* BaTa2O6 (space group #55), start: r²SCAN: G₀W₀@r2SCAN minimum direct G0W0 band gap (r2SCAN starting point) 5.55 eV, r2SCAN-based G0W0 direct–fundamental gap difference 0.67 eV; vs measured: BaTa2O6 (tetragonal, P4/mbm): band gap = 3.8 eV
* HfFeAl (space group Amm2): PBEsol+DMFT at 600 K with a fixed double counting, paramagnetic energy gap from paramagnetic DMFT 0.0 eV, correlation-induced mass enhancement calculated with DMFT 2.35, DMFT electronic specific heat coefficient per formula unit 32.3 mJ/(mol K²), largest instantaneous local magnetic moment along one axis from DMFT 2.09 μ_B, DMFT persistent local moment 1.18 μ_B
* olivine-type CaYGaO4 (space group #62): r2SCAN average volume per atom 14.1 Å3/atom
* GeSe2 (space group #72): rev-vdW-DF2 net magnetization 0.00 μ_B/atom
* YPt2B(20-21) surface (space group #180): r2SCAN surface energy σ 1.83 J m-2
* ZrTaN (space group #129): linear response in PBEsol λ 0.46
* Cs3HSe2O8 (space group C2/m): HSE06 calculated band-gap energy 6.07 eV
* Na2BSO4F3 (space group P-1): r2SCAN shear modulus μ 16 GPa, modulus of elasticity 41 GPa